Simulation summary

| compound | symmetry | case | method | result |
|---|---|---|---|---|
| AuNSr2 | R-3m | (11-20) surface plane, film thickness 7.6 Å | r2SCAN | nearest-neighbor distance averaged over all atoms 2.602 Å; slab thickness d between the centres of the outermost atoms 6.070 Å; shortest interatomic contact 2.387 Å |
| Al3NiSc3Si2 | - | (10-10)-cut slab, slab thickness of about 11 Å, indexed in the ordered cell, Sc atoms nearest the surface replaced with Y | PBEsol | nearest-neighbor distance averaged over all atoms 2.579 Å; z_max − z_min of the atomic positions 10.51 Å; nearest-neighbour distance from a substitution site to the rest of the slab 2.805 Å |
| AlAsGa2Se3 | Cm | (010) surface plane, film thickness 3.9 Å | HSE06 | nearest-neighbor distance averaged over all atoms 2.329 Å; slab thickness d between the centres of the outermost atoms 3.027 Å; shortest interatomic contact 2.302 Å |
| LaIrZn | Pnma | (100) surface, 10.6 Å film | r2SCAN | nearest-neighbor distance averaged over all atoms 2.690 Å; slab thickness d between the centres of the outermost atoms 9.977 Å; shortest interatomic contact 2.489 Å |
| S6Sn2Zr | P-31m | two-dimensional (2D) nanosheet, 1 ML | HSE06+D3 | nearest-neighbor distance averaged over all atoms 2.561 Å; z_max − z_min of the atomic positions 2.906 Å; cell parameter a 6.350 Å |
| cadmium(II) sulfide | R3m | (11-20) surface plane, film thickness 4.1 Å | HSE06 | nearest-neighbor distance averaged over all atoms 2.459 Å; slab thickness d between the centres of the outermost atoms 2.454 Å; shortest interatomic contact 2.458 Å |
| BaCF | C2/m | (010) surface plane, film thickness 6.5 Å | HSE06 | nearest-neighbor distance averaged over all atoms 2.120 Å; slab thickness d between the centres of the outermost atoms 4.255 Å; shortest interatomic contact 1.247 Å |
| ordered Ga0.4Al0.6P | R3m | (11-20) surface plane, film thickness 5.8 Å | HSE06 | nearest-neighbor distance averaged over all atoms 2.335 Å; slab thickness d between the centres of the outermost atoms 4.256 Å; shortest interatomic contact 2.312 Å |
| VFeGa | I4mm | (110) surface, 6.0 Å film | r2SCAN | nearest-neighbor distance averaged over all atoms 2.365 Å; slab thickness d between the centres of the outermost atoms 4.572 Å; shortest interatomic contact 2.265 Å |
| Au4CuGa | Cmmm | (100) surface plane, film thickness 8.3 Å | r2SCAN | nearest-neighbor distance averaged over all atoms 2.597 Å; slab thickness d between the centres of the outermost atoms 6.660 Å; shortest interatomic contact 2.584 Å |
| GaInPSb | Pmm2 | (100) surface plane, film thickness 10.5 Å | r2SCAN | nearest-neighbor distance averaged over all atoms 2.513 Å; slab thickness d between the centres of the outermost atoms 9.326 Å; shortest interatomic contact 2.334 Å |
| AgIn5 | Cmmm | (010) surface plane, film thickness 19.6 Å | r2SCAN | nearest-neighbor distance averaged over all atoms 3.181 Å; slab thickness d between the centres of the outermost atoms 18.25 Å; shortest interatomic contact 3.168 Å |
| Y2PtAs2 | P63mc | (10-10) surface, 14.7 Å film | PBEsol | nearest-neighbor distance averaged over all atoms 2.691 Å; slab thickness d between the centres of the outermost atoms 13.30 Å; shortest interatomic contact 2.403 Å |
| Br2FKSn | P2_1/m | two-dimensional (2D) nanosheet, 1 ML | HSE06+D3 | nearest-neighbor distance averaged over all atoms 2.560 Å; z_max − z_min of the atomic positions 6.194 Å; cell parameter a 4.248 Å; unit-cell edge length b 7.838 Å |
| LaZn4 | Cmcm | (110) surface, 21.3 Å film | r2SCAN | nearest-neighbor distance averaged over all atoms 2.643 Å; slab thickness d between the centres of the outermost atoms 19.34 Å; shortest interatomic contact 2.455 Å |
| nickel(II) selenide | R-3m | two-dimensional (2D) nanosheet, N = 2 layers | r2SCAN+D3(BJ) | nearest-neighbor distance averaged over all atoms 2.302 Å; z_max − z_min of the atomic positions 9.220 Å; avg. interlayer spacing 6.022 Å |
| Co3TaTi2 | P4/mmm | (101) surface plane, film thickness 5.5 Å | r2SCAN | nearest-neighbor distance averaged over all atoms 2.379 Å; slab thickness d between the centres of the outermost atoms 4.294 Å; shortest interatomic contact 2.306 Å |
| ScCu2Si | Cmcm | (001) surface, 6.3 Å film | r2SCAN | nearest-neighbor distance averaged over all atoms 2.414 Å; slab thickness d between the centres of the outermost atoms 5.441 Å; shortest interatomic contact 2.255 Å |
| STeW | Pmma | two-dimensional (2D) nanosheet, 1 ML | HSE06+D3 | nearest-neighbor distance averaged over all atoms 2.492 Å; z_max − z_min of the atomic positions 3.699 Å; cell parameter a 3.322 Å; unit-cell edge length b 5.703 Å |
| CaCuSb | P6_3/mmc | (11-20) surface plane, film thickness 6.6 Å | r2SCAN | nearest-neighbor distance averaged over all atoms 2.697 Å; slab thickness d between the centres of the outermost atoms 4.817 Å; shortest interatomic contact 2.478 Å |
| Nb5Te | Cmmm | (010) surface plane, film thickness 6.9 Å | r2SCAN | nearest-neighbor distance averaged over all atoms 2.841 Å; slab thickness d between the centres of the outermost atoms 4.655 Å; shortest interatomic contact 2.789 Å |
| Al3Hf3Ni2Pd | P-62m | (10-10) surface plane, film thickness 18.0 Å | r2SCAN | nearest-neighbor distance averaged over all atoms 2.572 Å; slab thickness d between the centres of the outermost atoms 16.67 Å; shortest interatomic contact 2.499 Å |
| PtSiY2 | Amm2 | (010) surface plane, film thickness 4.0 Å | r2SCAN | nearest-neighbor distance averaged over all atoms 2.622 Å; slab thickness d between the centres of the outermost atoms 2.613 Å; shortest interatomic contact 2.458 Å |
| AuInTe2 | Pccm | two-dimensional (2D) nanosheet, 1 ML | HSE06+D3 | nearest-neighbor distance averaged over all atoms 2.642 Å; z_max − z_min of the atomic positions 3.239 Å; cell parameter a 6.909 Å; unit-cell edge length b 7.242 Å |